Calculated properties

With r²SCAN, we obtain for the (001) surface plane of RhPt<sub>2</sub> [I4<sub>1</sub>/amd] (17.4 Å film) a work function Φ of 5.5 eV.
With r2SCAN+SOC, we obtain for the (110) surface of V2Mo [I4/mmm] (6.4 Å film) a work function Φ of 4.8 eV.
Calculations on the (001) surface plane of Sc<sub>3</sub>Se [Cmcm] (12.7 Å film) with LDA yield a work function Φ of 3.2 eV.
Calculations on the (110) surface plane of AgInSn<sub>2</sub> [P4/mmm] (9.3 Å film) with r²SCAN (remark: doubtful) yield a work function Φ of 4.1 eV.
Calculations on the (010) surface plane of ordered Hf<sub>0.5</sub>Ti<sub>0.5</sub>Ni [P2<sub>1</sub>/m] (9.9 Å film) with LDA yield a work function Φ of 4.3 eV.
With r²SCAN, we obtain for the (010) surface plane of HfIn<sub>2</sub> [Cmmm] (13.5 Å film) a work function Φ of 3.9 eV.
Calculations on a (010) film of Sr2PtI (about 9 Å thick (on the ordered crystal's own axes), with Br for the outermost I) with r²SCAN yield a work function Φ of 2.4 eV.
With vdW-DF2, we obtain for a 2D sheet of ordered Zr<sub>0.75</sub>Ti<sub>0.25</sub>Te<sub>2</sub> a work function Φ of 5.2 eV.
With PBEsol, we obtain for a thin (110)-oriented layer of VNi<sub>5</sub> (about 9 Å thick ({311} on the underlying cubic axes), with Cu for the outermost Ni) a work function Φ of 4.7 eV.
With r²SCAN, we obtain for the (001) surface plane of NbPt<sub>8</sub> [I4/mmm] (5.9 Å film) a work function Φ of 5.3 eV.
With HSE06, we obtain for a thin (110)-oriented layer of TiMoC (about 8 Å thick, with Hf for the outermost Ti) (remark: doubtful) a work function Φ of 3.1 eV.
Calculations on the (010) surface of La3Au4Sn2 [C2/m] (7.0 Å film) with HSE03 yield a work function Φ of 3.7 eV.
With r2SCAN+D3(BJ)+SOC, we obtain for the (110) surface plane of Pd<sub>4</sub>AuSn [C2/m] (7.1 Å film) a work function Φ of 4.7 eV.
With rev-vdW-DF2, we obtain for the (100) surface of La3PtTe2 [I4/mmm] (6.7 Å film) a work function Φ of 3.2 eV.
Calculations on the (001) surface plane of Sc<sub>2</sub>SiSe [Cmcm] (5.6 Å film) with LDA yield a work function Φ of 3.7 eV.
With PBEsol, we obtain for the (110) surface plane of Sc<sub>3</sub>TiIr<sub>4</sub> [P4/mmm] (6.6 Å film) a work function Φ of 4.3 eV.
Calculations on the (001) surface of IrSbP [P21/c] (11.5 Å film) with TASK yield a work function Φ of 4.6 eV.
With LDA, we obtain for the (001) surface plane of ZrNiGe [Pnma] (7.3 Å film) a work function Φ of 3.8 eV.
With WC, we obtain for a thin (010)-oriented layer of AgIn<sub>5</sub> (about 13 Å thick, with Pb for the outermost In) a work function Φ of 3.7 eV.
Calculations on the (11-20) surface of HfZr2NbN4 [R-3m] (8.0 Å film) with TM yield a work function Φ of 3.4 eV.
Calculations on the (110) surface plane of Sc<sub>5</sub>Ir<sub>4</sub>In [P4/mmm] (8.8 Å film) with optB88-vdW yield a work function Φ of 3.5 eV.
With r²SCAN, we obtain for the (100) surface of Ag3Cu [P4/nmm] (8.5 Å film) a work function Φ of 4.3 eV.
With HSE06, we obtain for the (010) surface of TiNi2CuAl2 [Amm2] (4.2 Å film) a work function Φ of 4.7 eV.
Calculations on a thin (110)-oriented layer of PtCuAl (about 8 Å thick, with Ni for the outermost Cu) with OFR2 yield a work function Φ of 4.7 eV.
With LDA, we obtain for the (100) surface plane of ScPd<sub>2</sub>Cu [I4/mmm] (4.0 Å film) a work function Φ of 4.0 eV.
With PBEsol, we obtain for the (100) surface of Ti3Zr2C2N3 [C2/m] (9.0 Å film) a work function Φ of 3.9 eV.
Calculations on the (001) surface plane of Cu<sub>2</sub>In [Cmcm] (10.7 Å film) with r2SCAN+D4 (remark: doubtful) yield a work function Φ of 4.5 eV.
Calculations on a thin (110)-oriented layer of NbPt<sub>4</sub>Pd<sub>2</sub> (about 11 Å thick (on the ordered crystal's own axes), with Au for the outermost Pd) with PBEsol yield a work function Φ of 5.3 eV.
Calculations on the (010) surface plane of ScAlGe [Cmcm] (9.8 Å film) with HSE06 yield a work function Φ of 2.8 eV.
With r²SCAN, we obtain for the (11-20) surface plane of CoNi<sub>3</sub>Cu<sub>4</sub> [R3m] (4.9 Å film) a work function Φ of 4.3 eV.
Calculations on the (001) surface plane of Ba<sub>2</sub>AgO<sub>4</sub> [I4/mmm] (12.9 Å film) with HSE06 yield a work function Φ of 3.7 eV.
Calculations on the (0001) surface plane of ScPt<sub>3</sub>Ga<sub>3</sub> [R-3] (11.7 Å film) with HSE06 yield a work function Φ of 2.9 eV.